Computed values

| Compound | Case | Theory | Remark | Se 3d binding-energy shift from the defect-free crystal in the initial-state approximation (average of 6 atoms 2.5 Å from the defect center) [eV] | W 4f binding-energy shift from the defect-free crystal in the initial-state approximation (average of 6 atoms 3.3 Å from the defect center) [eV] | Se 3d binding-energy shift from the defect-free crystal in the initial-state approximation (average of 3 atoms 4.1 Å from the defect center) [eV] |
|---|---|---|---|---|---|---|
| 2H-WSe2 | molybdenum replacing tungsten, 2H phase, at the experimental lattice parameters, q = 0 | r2SCAN meta-GGA | such values missed their lab check, which had only other elements | -0.01 | 0.01 | 0.00 |